| Crystal | Symmetry | System | Method | Distance between the Ga-N neighbours that the load stretches most (at 12.5% tensile strain) [Å] | Distance between the Ga-N neighbours that the load stretches most (at 13.8% tensile strain) [Å] | Distance between the Ga-N neighbours that the load stretches most (at 15% tensile strain) [Å] |
|---|---|---|---|---|---|---|
| gallium nitride GaN | P6$_3$mc | ordered alloy with indium at a site fraction x = 1/6 on the gallium sublattice, wurtzite phase, neutral Ga$_5$InN$_6$ cell with P31m symmetry, under uniaxial tensile stress in the [0001] direction | r2SCAN | 2.275 | 2.355 | 2.506 |